Formula, Case, Functional, Wiberg bond index of the Sn–N bond to the leaving group, Intrinsic atomic orbital partial charge on the central tin atom [e], IAO partial charge of the leaving nitrogen atom [e], Wiberg bond index of the forming Sn–O bond
second transition state in the aqueous cleavage of the Sn-N bond of SnF3-NHSn(OH)3 (a cluster model of the oxidised surface of a nitride of Sn) by F⁻, "3 further explicit waters, etchant at 1 mol/L, a path on which the metal first binds the new group; at this point: Sn-O forms and Sn-N breaks", ωB97M-V/SMD//B3LYP-D4, 0.07, 2.08, -0.99, 0.27